OH-terminated amorphous SiO2 (4.1 OH nm⁻²), reaction [C4H12NSi]* + Mo(CO)6 → [C4H12NSi]Mo(CO)5* + CO at a full inhibitor layer of bis(dimethylamino)dimethylsilane (bound by SiMe2(NMe2)2 + H* → SiC4H12N* + C2H7N; 2.1 per nm²), in-plane cell area 1.45 nm² by ωB97M-V//r2SCAN+rVV10 (remark: not checked against measurements; one patch of a glass that a learned potential made; the slab has a lower form) -> ETS relative to the separated reactants 1.05 eV, reaction barrier from the adsorbed state 1.65 eV, reaction energy from the separated reactants to the adsorbed products 0.14 eV, energy of the separated products relative to the separated reactants 0.15 eV
GaP, Si dopant on a Ga site adjacent to an O dopant on a P site (SiGa–OP), lowest-energy configuration for each charge state by DD-r2SCAN (remark: not checked against measurements) -> lowest eigenvalue of the elastic dipole tensor in charge state 0 (positive for lattice expansion) -16.8 eV, second-largest principal component of the elastic dipole tensor for charge state 0 (positive if the defect expands the lattice) -13.0 eV, P1 in the 0 charge state (elastic dipole principal values ordered P1 ≥ P2 ≥ P3, positive for dilatation of the crystal) 1.0 eV
zinc-blende ZnS (F-43m), Na on Zn's site next to interstitial H, charge 0, C3v symmetry, atom: the defect's H, with 1 S as neighbours by r2SCAN -> Einstein wavenumber ν̃_E in the stiffest direction with the remaining atoms held fixed 2585 cm-1, Einstein-oscillator wavenumber ν̃_E for one atom vibrating along its second-stiffest axis in an otherwise rigid lattice 501 cm-1, Einstein-oscillator wavenumber ν̃_E for one atom vibrating along its axis of smallest force constant in an otherwise rigid lattice 497 cm-1
the aqueous conversion of [Ru(P2O7)(H2O)4]⁻ (octahedral, doublet, ligand bound by 2 phosphoryl O) to [Ru(HP2O7)(OH)(H2O)3]⁻ (octahedral, doublet, ligand bound by 2 phosphoryl O, protonated at phosphoryl O), balanced by liquid water; ligand, in any protonation state: pyrophosphate by r2SCAN-D4/SMD//B3LYP-D4 with no outer waters (remark: not checked against measurements) -> standard Gibbs energy change at 25 °C -6.2 kJ/mol
a free-standing (110) film of 4 cation layers cut from rutile (P42/mnm) TiO2, bare by one-shot HSE06 on r2SCAN+rVV10 orbitals and geometries (remark: not checked against measurements; one-shot gaps come out too wide in this compound; the k-mesh can miss a band edge) -> E_vac − E_CBM averaged over both faces 4.33 eV, computed energy gap (counting any surface states) 4.07 eV
fcc Cu(100) with a flat, clean surface, 102 Å² surface cell by r2SCAN + Boltzmann transport (remark: this method missed its lab check) -> diffuse scattering fraction 1 - p (0 for specular scattering) 0.006, (ρ − ρ_bulk)·d per surface of a thick film 0.07 μΩ cm nm, diffuse scattering fraction 1 - p before relaxation (0 for specular scattering) 0.005, surface-scattering contribution to the resistivity–thickness product per surface, thick-film limit, for fully diffuse scattering (p = 0) 11.41 μΩ cm nm
molecular O2 interstitial defect in low-density a-InGaZnO4 (5.53 g/cc), next to a void, where at charge 0 it settles as triplet-state O2, both O atoms lacking metal bonds, Fermi level at the bottom of the conduction band, O2 gas as the reference state by HSE06 (remark: a learned potential made the glass; not checked against measurements, and a related check on crystals missed; without dispersion; one site in one model; includes a lasting rearrangement of the glass) -> formation energy of the defect in the -2 charge state -0.33 eV
the reaction TiF4* + Si* → TiF3* + SiF* on Si-terminated C54-TiSi2(111) by rev-vdW-DF2 (remark: this method puts whole depositions too far uphill; the surface itself rearranges) -> ΔrE for separately adsorbed species -0.29 eV
gas-phase fragmentation of the RuF3Cl⁻ anion to F⁻ and neutral RuF2Cl by ωB97M-V//ωB97X-D3(BJ) (remark: not checked against measurements) -> dissociation energy at 0 K 4.31 eV
AlN, Ir dopant on an Al site (IrAl), q = +2, defect density 1×10²⁰ cm⁻³, without phonon-carrier scattering, orientational average by r2SCAN + T-matrix and Boltzmann transport (remark: this method missed its lab check on dopants that give free carriers) -> lattice thermal conductivity at 300 K with defect scattering from the mass difference only 120 W/m-K
clean (100) facet of the cubic polymorph of TaN (distorted structure), C atom (in C3H9Si; bonded to 3 H and Si; one of 3 alike) of reacted SiHMe3 (split into C3H9Si (on N) and H (on Ta)), coverage 0.65 × 10¹⁴ cm⁻² by PBEsol ΔSCF on r2SCAN+rVV10 geometries (remark: its lab check passed, but had no case like this; the thin slab distorts; the surface is metastable, as it has a lower form; the slab is probably too thin, so it may be 0.4 eV off; other products may be lower) -> EB(C 1s) (EF = 0, calibrated to one experimental line) 284.90 eV
the gas-phase reaction SnCl3(OEt) → SnCl3 + OEt by CCSD(T)//PBE0-D3(BJ) (remark: not checked against measurements) -> DH_298 (bond dissociation enthalpy) 315.0 kJ/mol
the aqueous cleavage of the Si-O bond of Si(OH)2F-OSiH3 (a cluster model of SiO2) by OH⁻, no further explicit waters, etchant at 1 mol/L, associative path by B3LYP-D4/C-PCM (remark: this method missed its lab check; with so few waters the separated reactants lie too high, so the etchant seems too reactive) -> Gibbs free energy increase at 25 °C between the two points that define the ωB97M-V barrier 66.5 kJ/mol
Σ9 (114)[1-10] symmetrical tilt grain boundary of face-centred cubic Al by RPBE (remark: not checked against measurements) -> separation energy 1.44 J/m²
non-crystalline In–Ga–Zn oxide with [In]:[Ga]:[Zn] = 3:1:2, metal with a share of the trapped electrons at an O vacancy (charge 0) by LAK on r2SCAN geometries (remark: such values missed their lab check, which had only other elements; a learned potential made the glass; some sites may ionize in a larger cell; some sites include a lasting rearrangement of the glass) -> mean absolute ¹¹⁵In NQCC (C_Q) for 21 sites occupied by In 246 MHz, min abs(C_Q) for ¹¹⁵In over 21 sites where that atom is In 100 MHz, largest absolute ¹¹⁵In quadrupole coupling constant C_Q among 21 sites where the atom is In 571 MHz, 1σ spread in the magnitude of C_Q(¹¹⁵In) across 21 In sites 118 MHz, absolute value of C_Q(¹¹⁵In), averaged over the 5 sites with 3-fold oxygen coordination 339 MHz, absolute value of C_Q(¹¹⁵In), averaged over the 9 sites with 4-fold oxygen coordination 265 MHz
amorphous In-Ga mixed oxide with a molar In-to-Ga ratio of 2:1, O atom (bonded to 3 Ga; 3.69 Å from the defect) at interstitial H (charge +1; as a hydroxyl; nearest metals Ga at 2.5 Å, Ga at 2.6 Å, In at 2.7 Å, In at 2.8 Å and In at 2.9 Å) by r2SCAN (remark: such values missed their lab check; a learned potential made the glass) -> ¹⁷O QCC (C_Q) 5.33 MHz, EFG tensor asymmetry 0.80